- HfZr₂WN₄ (hafnium zirconium tungsten nitride) (P3m1), at p = 4.5 GPa: PBE density of states within about 0.2 eV of the Fermi level 0.437 states/eV per atom
- Ga1 Ge2 Sb1 Te5 (P3m1), (0001) in-plane biaxial strain of +3%: PBEsol (remark: doubtful) density of states within about 0.2 eV of the Fermi level 0.207 states/eV per atom
- HfSnSe4 (P4/mmm): PBE+rVV10L density of states within about 0.2 eV of the Fermi level 0.584 states/eV per atom
- Cr1 Cu1 Se1 Te1 (P3m1): PBE density of states within about 0.2 eV of the Fermi level 0.231 states/eV per atom, mean Fermi velocity 3.274 10⁵ m/s, spin polarisation near the Fermi level 66.75 %, largest spin moment on one atom 2.897 μB
- C1 Ge3 (P3m1): r2SCAN density of states within about 0.2 eV of the Fermi level 0.134 states/eV per atom
- Zr₂WTiSe₈ (zirconium tungsten titanium selenide), 2D slab: WC (remark: doubtful) density of states within about 0.2 eV of the Fermi level 0.478 states/eV per atom
- Ta₄NbC₅ (tantalum niobium carbide) (R-3m): PW91 density of states within about 0.2 eV of the Fermi level 0.354 states/eV per atom
- LiGa3 (Pm-3m): r2SCAN density of states within about 0.2 eV of the Fermi level 0.312 states/eV per atom
- HfSnS₄ (hafnium tin sulfide) (Cmmm): rev-vdW-DF2 density of states within about 0.2 eV of the Fermi level 0.073 states/eV per atom
- α-hafnium, (10-10) biaxial strain, ε∥ = +1.5%, ε⊥ = 0: LDA density of states within about 0.2 eV of the Fermi level 0.848 states/eV per atom, mean Fermi velocity 3.744 10⁵ m/s
- Ga2 O6 Si1 Zn1 (P4/mmm), lattice parameters set to ZnIn₂SiO₆ values: PBEsol density of states within about 0.2 eV of the Fermi level 0.444 states/eV per atom
- SbTe (P63/mmc), started as wurtzite: LDA (VWN) density of states within about 0.2 eV of the Fermi level 0.730 states/eV per atom, mean Fermi velocity 5.095 10⁵ m/s
- B2 RhAl (Pm-3m): PBEsol density of states within about 0.2 eV of the Fermi level 0.259 states/eV per atom, mean Fermi velocity 5.243 10⁵ m/s, shear modulus (Hill average) 100.2 GPa, Young's modulus (Hill average) 260.0 GPa, elastic constant C11 315.1 GPa, elastic constant C12 162.0 GPa
- FeNiP (iron nickel phosphide) (Pm), (010) biaxial strain, ε∥ = +2%, ε⊥ = 0: PBE (remark: doubtful) density of states within about 0.2 eV of the Fermi level 0.446 states/eV per atom, spin polarisation near the Fermi level -52.39 %, energy relative to the unstrained cell 12.41 meV/atom
- Ba₂FeSnO₆ (barium iron tin oxide) (P4/mmm), uniaxially strained by -2.25% along [001], zero transverse strain: PBEsol (remark: doubtful) density of states within about 0.2 eV of the Fermi level 0.100 states/eV per atom, spin polarisation near the Fermi level 0.60 %
- intermetallic RhCoAl₂ (P4/mmm), -1.5% uniaxial deformation along [100]: SCAN density of states within about 0.2 eV of the Fermi level 0.335 states/eV per atom, mean Fermi velocity 3.710 10⁵ m/s